Relaxed structures from a DFT study of these cases:
- an N vacancy with added F near the interface of h-BN on monolayer MoS2
- an N vacancy near the interface of h-BN on monolayer MoS2

They can include metastable forms and reference structures, such as a clean host or a free molecule. Learned potentials proposed many of the starting structures, and made any amorphous part.

A periodic cell (B126FMo26N126S52, net moment 1 μB), relaxed in r2SCAN+rVV10:
331
Lattice="11.4384 0 0 0 19.8119 0 0 0 16.3476" pbc="T T T"
S 4.925 0.087 1.528
S 1.848 0.846 1.528
S 10.204 1.609 1.529
S 7.122 2.373 1.533
S 4.048 3.137 1.538
S 0.97 3.896 1.534
S 9.324 4.661 1.534
S 6.239 5.425 1.543
S 3.173 6.182 1.544
S 0.088 6.945 1.535
S 8.442 7.705 1.538
S 5.363 8.459 1.542
S 2.287 9.225 1.536
S 10.644 9.99 1.53
S 7.564 10.75 1.531
S 4.484 11.511 1.53
S 1.403 12.276 1.527
S 9.764 13.039 1.525
S 6.686 13.801 1.525
S 3.605 14.564 1.525
S 0.524 15.326 1.523
S 8.886 16.088 1.523
S 5.807 16.851 1.524
S 2.726 17.612 1.524
S 11.084 18.372 1.524
S 8.004 19.136 1.526
Mo 0.086 0.336 3.082
Mo 8.444 1.1 3.084
Mo 5.364 1.862 3.087
Mo 2.288 2.623 3.088
Mo 10.645 3.387 3.087
Mo 7.564 4.15 3.09
Mo 4.486 4.912 3.096
Mo 1.408 5.674 3.091
Mo 9.765 6.437 3.09
Mo 6.683 7.198 3.095
Mo 3.606 7.957 3.094
Mo 0.526 8.723 3.088
Mo 8.885 9.483 3.087
Mo 5.804 10.244 3.088
Mo 2.722 11.007 3.086
Mo 11.083 11.771 3.082
Mo 8.005 12.532 3.083
Mo 4.925 13.294 3.082
Mo 1.844 14.057 3.08
Mo 10.204 14.818 3.08
Mo 7.127 15.58 3.08
Mo 4.045 16.342 3.08
Mo 0.965 17.102 3.08
Mo 9.325 17.864 3.08
Mo 6.246 18.626 3.081
Mo 3.166 19.387 3.082
S 4.925 0.081 4.638
S 1.846 0.841 4.639
S 10.205 1.605 4.64
S 7.124 2.369 4.641
S 4.046 3.128 4.644
S 0.968 3.893 4.643
S 9.325 4.659 4.643
S 6.246 5.419 4.647
S 3.166 6.181 4.648
S 0.088 6.947 4.643
S 8.447 7.709 4.644
S 5.365 8.468 4.646
S 2.283 9.232 4.643
S 10.644 9.996 4.64
S 7.566 10.754 4.64
S 4.483 11.517 4.64
S 1.401 12.281 4.638
S 9.764 13.042 4.637
S 6.687 13.803 4.637
S 3.604 14.566 4.636
S 0.524 15.327 4.636
S 8.886 16.088 4.636
S 5.807 16.85 4.636
S 2.725 17.609 4.636
S 11.084 18.369 4.637
S 8.004 19.132 4.638
N 4.6 5.231 7.809
B 4.873 6.649 7.812
N 6.237 7.121 7.815
N 3.783 7.594 7.813
B 4.873 0.044 7.944
N 3.783 0.988 7.939
B 6.508 1.932 7.95
B 4.055 2.404 7.916
N 5.418 2.874 7.901
N 2.965 3.347 7.921
B 5.691 4.289 7.866
B 3.238 4.761 7.87
N 7.053 4.761 7.9
N 2.148 5.705 7.89
B 7.325 6.177 7.876
N 8.687 6.648 7.921
B 2.421 7.121 7.861
B 11.409 7.592 7.927
N 1.332 8.064 7.893
B 8.958 8.064 7.91
B 6.508 8.537 7.869
N 10.32 8.536 7.921
B 4.056 9.009 7.88
N 7.869 9.008 7.899
B 1.606 9.48 7.918
N 5.418 9.481 7.904
N 2.968 9.952 7.933
B 10.592 9.951 7.93
N 0.516 10.423 7.939
B 8.14 10.423 7.944
N 9.503 10.895 7.944
N 10.319 15.139 7.944
B 10.592 16.555 7.944
N 0.516 17.026 7.948
N 9.502 17.499 7.948
N 8.686 0.046 7.996
B 2.421 0.517 7.969
N 6.235 0.517 7.952
B 11.409 0.99 8.025
N 1.332 1.461 8.008
B 8.959 1.461 8.024
N 7.869 2.404 7.999
B 1.604 2.876 7.988
B 10.592 3.348 8.047
N 0.515 3.82 8.023
B 8.142 3.819 7.981
N 9.502 4.291 8.027
B 0.787 5.234 7.966
B 9.775 5.705 7.978
N 11.137 6.177 7.97
B 5.69 10.895 7.982
B 3.24 11.366 7.998
N 7.051 11.366 7.993
B 0.789 11.838 7.971
N 4.601 11.837 8.035
N 2.151 12.309 8.012
B 9.775 12.31 7.962
B 7.323 12.781 8.013
N 11.137 12.781 7.963
N 8.684 13.253 7.983
B 2.423 13.723 8.023
N 6.234 13.724 8.049
B 11.41 14.196 7.964
N 1.333 14.667 7.987
B 8.957 14.668 7.968
B 6.506 15.139 8.018
B 4.055 15.61 8.024
N 7.867 15.611 7.979
B 1.605 16.082 7.975
N 5.417 16.082 8.015
N 2.966 16.553 7.99
B 8.14 17.026 7.962
B 5.689 17.497 7.977
B 3.238 17.969 7.968
N 7.051 17.97 7.964
B 0.787 18.442 7.967
N 4.6 18.441 7.959
N 2.149 18.914 7.964
B 9.775 18.915 7.979
B 7.325 19.385 7.969
N 11.137 19.387 7.992
N 10.32 1.933 8.057
B 4.873 13.252 8.055
N 3.784 14.195 8.055
N 4.873 6.649 10.746
B 4.601 5.24 10.965
B 6.229 7.118 10.966
B 3.788 7.588 10.966
N 5.687 4.295 11.074
N 3.241 4.766 11.076
B 7.048 4.765 11.118
B 2.152 5.707 11.119
N 7.32 6.179 11.077
N 2.426 7.12 11.077
N 6.505 8.531 11.077
N 4.056 9.002 11.078
B 5.417 9.474 11.119
B 3.784 0.993 11.244
N 6.505 1.937 11.235
N 4.056 2.408 11.205
B 7.867 2.407 11.238
N 1.607 2.879 11.238
B 5.417 2.883 11.177
B 2.969 3.354 11.179
B 0.516 3.821 11.24
N 8.138 3.822 11.214
B 9.501 4.293 11.238
N 0.79 5.236 11.214
N 9.773 5.707 11.235
B 11.136 6.178 11.232
B 8.68 6.648 11.181
N 11.411 7.591 11.232
B 1.337 8.06 11.18
N 8.956 8.062 11.209
B 10.32 8.533 11.24
B 7.864 9.002 11.181
N 1.607 9.476 11.208
B 2.97 9.944 11.181
B 0.516 10.418 11.247
N 8.139 10.418 11.237
N 5.689 10.888 11.212
N 3.24 11.36 11.236
B 7.051 11.361 11.237
B 4.601 11.833 11.237
N 4.872 0.047 11.255
B 8.685 0.048 11.262
N 2.422 0.519 11.257
B 6.234 0.521 11.254
N 11.41 0.991 11.265
B 1.334 1.464 11.257
N 8.957 1.463 11.261
B 10.32 1.935 11.263
N 10.592 3.35 11.259
N 10.592 9.948 11.255
B 9.501 10.89 11.257
N 0.788 11.834 11.259
B 2.15 12.305 11.256
N 9.774 12.306 11.264
N 7.324 12.778 11.258
B 11.137 12.778 11.263
N 4.873 13.25 11.257
B 8.685 13.25 11.261
N 2.422 13.722 11.261
B 6.234 13.722 11.258
B 3.784 14.194 11.26
N 11.409 14.194 11.261
B 1.333 14.666 11.261
N 8.958 14.667 11.26
N 6.507 15.139 11.259
B 10.32 15.138 11.26
N 4.056 15.61 11.259
B 7.868 15.611 11.259
N 1.605 16.082 11.259
B 5.418 16.083 11.259
B 2.967 16.555 11.259
N 10.592 16.555 11.259
B 0.516 17.026 11.259
N 8.141 17.027 11.259
N 5.69 17.499 11.26
B 9.503 17.499 11.26
N 3.239 17.971 11.259
B 7.051 17.972 11.261
N 0.788 18.442 11.261
B 4.601 18.444 11.259
B 2.15 18.915 11.26
N 9.775 18.915 11.262
N 7.323 19.388 11.262
B 11.137 19.387 11.263
F 4.876 6.632 13.095
N 10.321 1.938 14.445
B 4.874 13.249 14.449
N 8.687 0.049 14.509
B 2.421 0.517 14.539
B 11.41 0.992 14.478
N 1.332 1.461 14.498
B 8.959 1.466 14.48
N 7.869 2.409 14.512
B 1.608 2.876 14.534
B 10.596 3.353 14.455
N 0.521 3.824 14.485
B 8.137 3.828 14.54
N 9.504 4.296 14.48
B 9.782 5.712 14.538
N 11.146 6.181 14.532
B 5.69 10.885 14.539
B 3.24 11.366 14.522
N 7.052 11.364 14.516
B 0.791 11.841 14.53
N 4.603 11.834 14.475
N 2.152 12.312 14.49
B 9.777 12.312 14.537
B 7.324 12.779 14.491
N 11.138 12.784 14.537
N 8.685 13.254 14.52
B 2.424 13.725 14.48
N 6.235 13.723 14.455
N 3.785 14.194 14.45
B 11.411 14.198 14.541
N 1.334 14.669 14.519
B 8.958 14.668 14.539
B 6.507 15.138 14.488
B 4.057 15.609 14.484
N 7.868 15.611 14.53
B 1.606 16.083 14.534
N 5.418 16.081 14.493
N 2.968 16.553 14.518
B 8.141 17.027 14.547
B 5.691 17.496 14.53
B 3.239 17.969 14.539
N 7.052 17.97 14.543
B 0.788 18.443 14.54
N 4.601 18.439 14.547
N 2.15 18.913 14.542
B 9.776 18.917 14.528
B 7.326 19.386 14.535
N 11.137 19.389 14.514
B 4.874 0.043 14.563
N 6.237 0.515 14.553
N 3.783 0.985 14.574
B 6.508 1.932 14.574
B 4.056 2.401 14.632
N 2.964 3.34 14.642
B 0.801 5.24 14.55
B 4.877 6.649 14.564
N 8.699 6.651 14.632
B 11.416 7.598 14.589
B 8.965 8.067 14.625
N 10.325 8.54 14.582
B 1.607 9.484 14.621
N 2.966 9.96 14.626
B 10.595 9.956 14.57
N 0.517 10.428 14.565
B 8.145 10.424 14.572
N 9.506 10.899 14.553
N 10.32 15.141 14.565
B 10.592 16.556 14.566
N 0.516 17.028 14.561
N 9.503 17.501 14.562
N 5.42 2.867 14.664
N 7.051 4.767 14.667
N 2.159 5.709 14.676
B 7.332 6.191 14.741
N 1.331 8.072 14.661
B 6.519 8.531 14.748
B 4.049 9.006 14.738
N 7.879 9.014 14.654
N 5.42 9.476 14.661
B 5.682 4.286 14.759
B 3.251 4.753 14.754
B 2.429 7.136 14.756
N 4.597 5.202 14.914
N 6.27 7.132 14.898
N 3.765 7.617 14.9

A periodic cell (B126FMo26N126S52, charge -1), relaxed in r2SCAN+rVV10:
331
Lattice="11.4384 0 0 0 19.8119 0 0 0 16.3476" pbc="T T T"
S 1.34 0.5 1.517
S 9.699 1.264 1.518
S 6.62 2.027 1.52
S 3.542 2.787 1.52
S 0.46 3.551 1.52
S 8.818 4.316 1.524
S 5.744 5.078 1.527
S 2.665 5.838 1.525
S 11.017 6.601 1.526
S 7.939 7.364 1.531
S 4.867 8.121 1.531
S 1.785 8.883 1.527
S 10.137 9.643 1.529
S 7.059 10.4 1.531
S 3.983 11.163 1.527
S 0.901 11.926 1.523
S 9.258 12.685 1.525
S 6.179 13.446 1.524
S 3.098 14.212 1.52
S 0.02 14.974 1.519
S 8.38 15.736 1.519
S 5.298 16.5 1.518
S 2.218 17.263 1.516
S 10.58 18.026 1.516
S 7.5 18.79 1.517
S 4.419 19.55 1.517
Mo 7.94 0.754 3.074
Mo 4.86 1.515 3.074
Mo 1.78 2.277 3.074
Mo 10.139 3.041 3.077
Mo 7.06 3.803 3.079
Mo 3.983 4.564 3.079
Mo 0.902 5.327 3.08
Mo 9.259 6.091 3.084
Mo 6.183 6.852 3.085
Mo 3.105 7.614 3.085
Mo 0.022 8.376 3.083
Mo 8.379 9.136 3.086
Mo 5.303 9.896 3.085
Mo 2.222 10.66 3.081
Mo 10.58 11.421 3.081
Mo 7.499 12.18 3.084
Mo 4.419 12.944 3.079
Mo 1.339 13.707 3.076
Mo 9.699 14.468 3.076
Mo 6.618 15.23 3.076
Mo 3.537 15.994 3.073
Mo 0.46 16.756 3.073
Mo 8.82 17.517 3.073
Mo 5.739 18.28 3.072
Mo 2.659 19.041 3.072
Mo 11.019 19.803 3.073
S 1.34 0.497 4.629
S 9.699 1.26 4.63
S 6.62 2.022 4.63
S 3.541 2.782 4.631
S 0.461 3.545 4.632
S 8.818 4.309 4.634
S 5.742 5.07 4.635
S 2.664 5.833 4.636
S 11.021 6.598 4.637
S 7.94 7.36 4.64
S 4.864 8.12 4.639
S 1.784 8.886 4.637
S 10.141 9.646 4.638
S 7.06 10.405 4.64
S 3.98 11.169 4.636
S 0.902 11.932 4.634
S 9.261 12.691 4.635
S 6.177 13.453 4.635
S 3.096 14.217 4.631
S 0.021 14.978 4.63
S 8.38 15.74 4.63
S 5.297 16.503 4.629
S 2.218 17.265 4.628
S 10.58 18.026 4.628
S 7.5 18.789 4.628
S 4.419 19.549 4.628
N 6.39 7.224 7.795
B 6.664 8.642 7.799
N 8.028 9.114 7.792
N 5.572 9.587 7.794
B 6.663 2.038 7.941
N 8.025 2.51 7.943
N 5.573 2.981 7.936
B 8.298 3.926 7.937
B 5.845 4.397 7.913
N 7.208 4.867 7.889
N 4.755 5.34 7.923
B 7.481 6.283 7.853
B 5.029 6.755 7.868
N 8.844 6.754 7.884
N 3.938 7.698 7.892
B 9.115 8.17 7.862
N 10.477 8.641 7.914
B 4.212 9.114 7.856
B 1.761 9.585 7.929
N 3.122 10.057 7.889
B 10.749 10.056 7.906
N 0.672 10.529 7.92
B 8.298 10.529 7.852
B 5.847 11.001 7.861
N 9.66 11.001 7.889
B 3.396 11.472 7.907
N 7.209 11.474 7.883
B 0.944 11.944 7.926
N 4.758 11.945 7.913
N 2.306 12.416 7.929
B 9.931 12.416 7.94
N 11.293 12.888 7.943
N 0.671 17.132 7.947
B 0.944 18.548 7.943
N 2.306 19.019 7.943
N 11.293 19.492 7.946
B 5.029 0.15 7.967
N 8.841 0.15 7.966
B 2.578 0.624 7.961
N 6.39 0.622 7.959
B 0.127 1.096 7.971
N 3.939 1.095 7.96
N 1.489 1.568 7.982
B 9.115 1.567 7.962
N 10.476 2.039 7.984
B 4.211 2.511 7.966
B 1.761 2.984 8.018
N 3.123 3.454 8.005
B 10.749 3.455 8.011
N 0.672 3.926 8.047
N 9.66 4.397 7.984
B 3.395 4.87 7.992
B 0.944 5.342 8.044
N 2.306 5.813 8.028
B 9.932 5.813 7.969
N 11.293 6.284 8.021
B 2.579 7.228 7.973
B 0.127 7.699 7.978
N 1.489 8.17 7.977
B 7.48 12.886 7.97
B 5.03 13.358 7.982
N 8.842 13.359 7.989
B 2.579 13.83 7.961
N 6.391 13.83 8.023
B 0.126 14.302 7.963
N 3.941 14.302 7.998
N 1.489 14.774 7.959
B 9.113 14.773 8.017
N 10.475 15.246 7.99
B 4.213 15.716 8.015
B 1.761 16.189 7.961
N 3.123 16.66 7.981
B 10.747 16.66 7.976
B 8.296 17.131 8.028
B 5.846 17.602 8.025
N 9.657 17.604 7.99
B 3.395 18.075 7.971
N 7.207 18.075 8.023
N 4.757 18.546 7.989
B 9.93 19.019 7.966
B 7.479 19.49 7.981
B 6.663 15.244 8.053
N 8.024 15.717 8.055
N 5.574 16.188 8.052
N 6.663 8.643 10.699
B 6.393 7.245 10.95
B 8.01 9.109 10.95
B 5.586 9.575 10.95
N 7.478 6.291 11.066
N 5.033 6.762 11.07
B 8.838 6.762 11.115
B 3.944 7.703 11.118
N 9.109 8.174 11.069
N 4.218 9.114 11.069
N 8.295 10.524 11.067
N 5.848 10.995 11.067
B 7.207 11.465 11.114
B 5.575 2.99 11.243
N 8.296 3.933 11.232
N 5.847 4.404 11.201
B 9.657 4.405 11.239
N 3.398 4.875 11.237
B 7.207 4.883 11.175
B 4.761 5.353 11.179
B 2.308 5.818 11.243
N 9.928 5.818 11.211
B 11.29 6.289 11.24
N 2.58 7.231 11.213
N 0.124 7.702 11.233
B 1.488 8.172 11.234
B 10.467 8.642 11.179
N 1.764 9.585 11.23
B 3.131 10.052 11.177
N 10.747 10.056 11.204
B 0.671 10.525 11.24
B 9.652 10.993 11.178
N 3.398 11.47 11.203
B 4.763 11.934 11.177
B 2.308 12.41 11.246
N 9.929 12.411 11.235
N 7.48 12.883 11.208
N 5.031 13.354 11.233
B 8.841 13.354 11.238
B 6.392 13.825 11.237
N 5.03 0.154 11.256
B 8.843 0.156 11.26
N 2.579 0.626 11.258
B 6.392 0.628 11.258
N 0.128 1.098 11.261
B 3.942 1.1 11.259
B 1.49 1.572 11.263
N 9.114 1.571 11.26
N 6.664 2.043 11.253
B 10.476 2.044 11.263
N 4.214 2.514 11.254
B 8.025 2.519 11.253
N 1.763 2.986 11.264
B 3.126 3.462 11.257
N 10.748 3.458 11.261
B 0.672 3.931 11.265
N 0.944 5.345 11.259
N 0.945 11.942 11.252
B 11.291 12.882 11.257
N 2.579 13.828 11.257
N 0.127 14.3 11.262
B 3.942 14.297 11.255
B 1.489 14.771 11.263
N 9.115 14.772 11.257
N 6.664 15.244 11.256
B 10.476 15.244 11.262
N 4.213 15.716 11.259
B 8.026 15.716 11.259
N 1.762 16.189 11.259
B 5.575 16.188 11.26
B 3.124 16.66 11.26
N 10.749 16.661 11.259
B 0.673 17.133 11.259
N 8.298 17.134 11.258
N 5.847 17.605 11.257
B 9.66 17.606 11.259
N 3.396 18.077 11.257
B 7.209 18.078 11.258
N 0.945 18.55 11.257
B 4.758 18.55 11.258
B 2.307 19.022 11.258
N 9.932 19.023 11.257
N 7.481 19.495 11.257
B 11.294 19.495 11.259
F 6.669 8.649 13.091
N 0.67 3.93 14.449
B 6.661 15.239 14.45
N 8.022 15.716 14.446
N 5.572 16.188 14.448
B 5.026 0.15 14.533
N 8.839 0.151 14.535
B 2.574 0.625 14.541
N 6.388 0.62 14.539
B 0.123 1.099 14.531
N 3.936 1.094 14.539
N 1.486 1.569 14.518
B 9.112 1.569 14.537
N 10.474 2.042 14.516
B 4.209 2.512 14.534
B 1.758 2.988 14.48
N 3.12 3.454 14.493
B 10.745 3.462 14.489
N 9.657 4.401 14.523
B 3.396 4.873 14.527
B 0.944 5.35 14.455
N 2.307 5.817 14.476
N 11.291 6.289 14.483
B 2.592 7.236 14.546
B 0.131 7.705 14.539
N 1.494 8.175 14.526
B 6.665 8.645 14.546
B 5.028 13.357 14.539
N 8.839 13.358 14.52
B 2.577 13.833 14.536
N 6.39 13.828 14.486
B 0.124 14.304 14.532
N 3.938 14.306 14.5
N 1.486 14.778 14.535
B 9.11 14.769 14.484
N 10.472 15.247 14.509
B 4.211 15.717 14.484
B 1.759 16.191 14.538
N 3.121 16.662 14.518
B 10.743 16.66 14.526
B 8.293 17.129 14.475
B 5.844 17.601 14.476
N 9.654 17.604 14.514
B 3.392 18.076 14.532
N 7.205 18.074 14.479
N 4.754 18.546 14.513
B 9.927 19.02 14.538
B 7.477 19.489 14.52
B 6.66 2.038 14.559
N 8.023 2.508 14.557
N 5.57 2.978 14.568
B 8.295 3.929 14.582
B 5.844 4.397 14.628
N 4.751 5.334 14.634
B 9.923 5.825 14.554
N 10.486 8.645 14.642
B 1.765 9.59 14.586
B 10.751 10.06 14.631
N 0.674 10.534 14.579
B 3.395 11.476 14.631
B 0.944 11.947 14.57
N 4.753 11.954 14.647
N 2.304 12.423 14.57
B 9.93 12.415 14.578
B 7.477 12.874 14.557
N 11.293 12.893 14.552
N 0.667 17.134 14.556
B 0.94 18.549 14.562
N 2.303 19.021 14.561
N 11.289 19.494 14.559
N 7.207 4.86 14.669
B 5.042 6.754 14.746
N 8.841 6.759 14.686
N 3.944 7.702 14.672
N 3.118 10.065 14.664
N 9.666 11.008 14.668
N 7.208 11.472 14.69
B 7.467 6.287 14.764
B 9.114 8.186 14.756
B 4.222 9.127 14.758
B 8.304 10.517 14.768
B 5.837 10.993 14.759
N 6.384 7.197 14.906
N 8.056 9.125 14.915
N 5.552 9.609 14.911

A periodic cell (B126FMo26N126S52, charge -1), relaxed in r2SCAN+rVV10:
331
Lattice="11.4384 0 0 0 19.8119 0 0 0 16.3476" pbc="T T T"
S 4.394 0.334 1.522
S 1.311 1.097 1.522
S 9.668 1.862 1.526
S 6.595 2.623 1.529
S 3.517 3.384 1.526
S 0.43 4.147 1.527
S 8.789 4.908 1.532
S 5.718 5.666 1.531
S 2.635 6.428 1.527
S 10.988 7.188 1.529
S 7.91 7.945 1.53
S 4.834 8.708 1.526
S 1.751 9.472 1.522
S 10.109 10.231 1.524
S 7.03 10.992 1.522
S 3.949 11.758 1.519
S 0.871 12.521 1.518
S 9.231 13.283 1.518
S 6.15 14.047 1.518
S 3.069 14.81 1.516
S 11.431 15.572 1.517
S 8.351 16.336 1.518
S 5.271 17.097 1.518
S 2.191 17.858 1.518
S 10.55 18.623 1.52
S 7.471 19.386 1.522
Mo 10.99 0.587 3.079
Mo 7.911 1.349 3.081
Mo 4.834 2.11 3.081
Mo 1.753 2.874 3.082
Mo 10.11 3.637 3.086
Mo 7.034 4.398 3.087
Mo 3.956 5.159 3.086
Mo 0.873 5.922 3.084
Mo 9.23 6.682 3.086
Mo 6.153 7.442 3.085
Mo 3.073 8.206 3.08
Mo 11.43 8.967 3.08
Mo 8.35 9.726 3.083
Mo 5.27 10.49 3.078
Mo 2.19 11.254 3.075
Mo 10.55 12.014 3.076
Mo 7.47 12.777 3.075
Mo 4.389 13.54 3.073
Mo 1.311 14.302 3.073
Mo 9.671 15.064 3.073
Mo 6.59 15.826 3.073
Mo 3.51 16.587 3.073
Mo 0.431 17.349 3.074
Mo 8.791 18.112 3.075
Mo 5.711 18.873 3.075
Mo 2.632 19.635 3.076
S 4.393 0.327 4.633
S 1.312 1.092 4.634
S 9.669 1.855 4.636
S 6.593 2.616 4.638
S 3.515 3.38 4.638
S 0.434 4.145 4.638
S 8.792 4.906 4.641
S 5.715 5.667 4.64
S 2.635 6.432 4.638
S 10.992 7.192 4.638
S 7.911 7.95 4.639
S 4.83 8.715 4.636
S 1.752 9.478 4.633
S 10.112 10.237 4.634
S 7.028 10.999 4.633
S 3.947 11.763 4.631
S 0.872 12.524 4.63
S 9.231 13.286 4.63
S 6.148 14.049 4.629
S 3.069 14.81 4.629
S 11.431 15.572 4.629
S 8.351 16.334 4.629
S 5.27 17.094 4.629
S 2.191 17.855 4.63
S 10.55 18.618 4.631
S 7.471 19.379 4.632
N 7.218 4.685 7.793
B 7.491 6.103 7.8
N 8.855 6.575 7.794
N 6.4 7.049 7.798
N 6.401 0.442 7.939
B 9.126 1.387 7.94
B 6.673 1.858 7.914
N 8.036 2.328 7.89
N 5.583 2.801 7.922
B 8.308 3.744 7.851
B 5.856 4.216 7.865
N 9.671 4.215 7.88
N 4.766 5.159 7.886
B 9.943 5.631 7.859
N 11.305 6.102 7.908
B 5.04 6.575 7.854
B 2.589 7.046 7.923
B 0.138 7.517 7.903
N 3.95 7.518 7.887
N 1.5 7.99 7.916
B 9.125 7.99 7.859
B 6.674 8.462 7.87
N 10.487 8.462 7.894
B 4.224 8.933 7.91
N 8.036 8.935 7.896
B 1.772 9.405 7.927
N 5.586 9.406 7.922
N 3.134 9.877 7.932
B 10.758 9.876 7.946
N 0.682 10.349 7.945
N 1.498 14.593 7.943
B 1.771 16.009 7.942
N 3.133 16.48 7.944
N 0.682 16.953 7.949
B 7.49 19.311 7.942
N 8.853 19.782 7.946
B 2.589 0.445 8.027
B 0.138 0.916 8.018
N 3.95 0.915 8.013
N 10.487 1.858 7.987
B 4.222 2.331 7.993
B 1.772 2.803 8.045
N 3.133 3.274 8.026
B 10.759 3.273 7.968
N 0.682 3.744 8.017
B 3.406 4.688 7.967
B 0.955 5.159 7.97
N 2.316 5.631 7.967
B 8.308 10.347 7.98
B 5.858 10.819 7.99
N 9.669 10.82 7.996
B 3.407 11.291 7.963
N 7.219 11.29 8.03
B 0.954 11.763 7.963
N 4.769 11.762 8.001
N 2.316 12.235 7.958
B 9.941 12.234 8.018
N 11.302 12.707 7.989
B 5.04 13.177 8.013
B 2.589 13.649 7.958
N 6.401 13.649 8.047
B 0.136 14.121 7.972
N 3.951 14.12 7.976
B 9.124 14.592 8.021
B 6.673 15.063 8.018
N 10.485 15.065 7.984
B 4.223 15.536 7.967
N 8.035 15.535 8.013
N 5.584 16.007 7.983
B 10.758 16.48 7.964
B 8.307 16.951 7.975
B 5.856 17.423 7.964
N 9.669 17.423 7.963
B 3.405 17.897 7.966
N 7.218 17.895 7.956
B 0.955 18.369 7.979
N 4.767 18.368 7.964
N 2.316 18.84 7.993
B 9.942 18.84 7.965
N 11.304 19.312 7.992
B 5.039 19.784 7.972
N 1.5 1.387 8.055
B 7.491 12.704 8.052
N 8.852 13.178 8.052
N 7.491 6.103 10.7
B 7.221 4.705 10.95
B 8.838 6.569 10.951
B 6.413 7.035 10.951
N 8.305 3.751 11.066
N 5.861 4.221 11.07
B 9.665 4.221 11.115
B 4.772 5.162 11.118
N 9.937 5.633 11.069
N 5.045 6.574 11.069
N 9.122 7.984 11.069
N 6.676 8.454 11.07
B 8.035 8.925 11.116
B 6.403 0.45 11.244
N 9.123 1.392 11.233
N 6.675 1.863 11.202
B 10.485 1.864 11.24
N 4.226 2.335 11.238
B 8.035 2.342 11.176
B 5.589 2.813 11.179
B 3.135 3.278 11.243
N 10.756 3.277 11.212
B 0.679 3.748 11.241
N 3.408 4.691 11.214
N 0.951 5.162 11.234
B 2.316 5.631 11.234
B 11.295 6.102 11.179
N 2.592 7.045 11.23
N 0.136 7.516 11.205
B 3.958 7.512 11.178
B 1.499 7.985 11.24
B 10.48 8.453 11.18
N 4.225 8.929 11.204
B 5.59 9.393 11.178
B 3.136 9.87 11.246
N 10.757 9.871 11.236
N 8.308 10.342 11.21
N 5.859 10.813 11.234
B 9.669 10.813 11.238
B 7.22 11.285 11.237
N 2.591 0.446 11.265
N 0.137 0.918 11.261
B 3.953 0.921 11.258
B 1.5 1.391 11.266
N 1.772 2.804 11.26
N 1.772 9.401 11.253
B 0.681 10.342 11.257
N 3.407 11.288 11.257
N 0.955 11.76 11.262
B 4.77 11.757 11.255
B 2.317 12.23 11.262
N 9.942 12.232 11.257
N 7.492 12.704 11.256
B 11.304 12.703 11.261
N 5.041 13.175 11.259
B 8.853 13.176 11.258
N 2.589 13.648 11.259
B 6.403 13.647 11.259
N 0.139 14.121 11.258
B 3.952 14.119 11.259
B 1.5 14.592 11.259
N 9.126 14.593 11.257
N 6.675 15.065 11.257
B 10.488 15.065 11.258
N 4.224 15.537 11.256
B 8.037 15.538 11.258
N 1.773 16.009 11.256
B 5.586 16.009 11.257
B 3.135 16.482 11.258
N 10.76 16.482 11.257
B 0.684 16.954 11.259
N 8.309 16.954 11.257
N 5.858 17.425 11.256
B 9.671 17.428 11.26
N 3.407 17.897 11.259
B 7.22 17.9 11.258
N 0.956 18.37 11.261
B 4.769 18.371 11.259
B 2.318 18.843 11.263
N 9.942 18.843 11.26
N 7.492 19.315 11.253
B 11.304 19.316 11.263
N 5.042 19.786 11.255
B 8.853 19.79 11.254
F 7.498 6.094 13.093
N 1.498 1.392 14.445
B 7.489 12.701 14.448
N 8.85 13.178 14.447
B 2.586 0.449 14.473
B 0.135 0.924 14.485
N 3.948 0.916 14.489
N 10.485 1.863 14.524
B 4.223 2.335 14.53
B 1.772 2.812 14.458
N 3.135 3.279 14.482
N 0.681 3.75 14.49
B 0.959 5.167 14.549
N 2.322 5.636 14.537
B 7.494 6.104 14.546
B 8.305 10.335 14.544
N 0.682 10.354 14.549
B 5.856 10.819 14.529
N 9.667 10.82 14.511
B 3.405 11.294 14.533
N 7.218 11.29 14.476
B 0.952 11.765 14.531
N 4.766 11.767 14.496
N 2.314 12.24 14.535
B 9.938 12.231 14.482
N 11.3 12.709 14.509
B 5.039 13.178 14.485
N 6.4 13.649 14.452
B 2.587 13.652 14.541
B 0.133 14.122 14.53
N 3.949 14.124 14.522
B 9.121 14.591 14.481
B 6.671 15.063 14.483
N 10.482 15.066 14.519
B 4.22 15.538 14.535
N 8.033 15.536 14.488
N 5.582 16.008 14.519
B 10.755 16.481 14.54
B 8.305 16.951 14.526
B 5.854 17.424 14.536
N 9.667 17.424 14.538
B 3.402 17.899 14.536
N 7.216 17.894 14.544
B 0.952 18.373 14.524
N 4.764 18.367 14.536
N 2.314 18.843 14.508
B 9.94 18.842 14.535
N 11.302 19.316 14.509
B 5.037 19.786 14.531
N 6.398 0.44 14.568
B 9.123 1.39 14.584
B 6.671 1.859 14.632
N 5.579 2.795 14.642
B 10.751 3.287 14.56
B 3.42 4.697 14.555
N 11.315 6.106 14.649
B 2.593 7.052 14.592
B 0.141 7.522 14.633
N 1.502 7.996 14.583
B 4.224 8.938 14.626
B 1.772 9.409 14.569
N 5.582 9.416 14.634
N 3.132 9.884 14.566
B 10.758 9.876 14.572
N 1.496 14.596 14.56
B 1.768 16.011 14.562
N 3.131 16.482 14.56
N 0.679 16.955 14.556
B 7.488 19.312 14.561
N 8.851 19.782 14.556
N 8.035 2.321 14.676
N 9.669 4.22 14.695
N 4.772 5.164 14.681
N 3.946 7.527 14.665
B 6.665 8.454 14.746
N 10.494 8.47 14.663
N 8.036 8.933 14.675
B 8.295 3.748 14.773
B 5.87 4.215 14.756
B 9.942 5.648 14.761
B 5.051 6.589 14.759
B 9.132 7.979 14.759
N 7.212 4.659 14.918
N 8.884 6.588 14.913
N 6.381 7.071 14.904
